homogeneous gas-phase protolytic reaction between Mo(OH)Cl4 and H2O producing Mo(OH)2Cl3 and HCl by ωB97X-D3(BJ) -> d(Mo–O) of the new bond in the first product 1.83 Å, Mayer bond index for the Mo-O bond formed in the first product 1.15, charge on Mo in the first product from Hirshfeld population analysis 0.81 e, d(H–Cl) of the new bond in the second product 1.28 Å, MBO(H–Cl) for the new bond in the second product 0.99